First-principles data

With r2SCAN-D4//ωB97X-D3(BJ), we obtain for dissociative electron attachment to gas-phase NbCl5(THF) yielding Cl⁻ and NbCl4(THF) (thf: tetrahydrofuran) (remark: not checked against measurements) a 0 K thermochemical threshold energy of -0.44 eV.